Calculated properties

Compound & Symmetry & Method & Electron density of states mass [m_e] & Effective density of conduction states at 300 K [per cm³] & Distance to the next conduction band of its spin [eV] & Distance to the conduction bottom of the other spin [eV] & Hole mass [m_e] & Hole density of states mass [m_e] \\
\hline
Ba2Cu2F7 & P-1, No. 2 & DFT (r2SCAN) & 14 & 1.3e+21 & 1.81 & 1.80 & 15 & 11 \\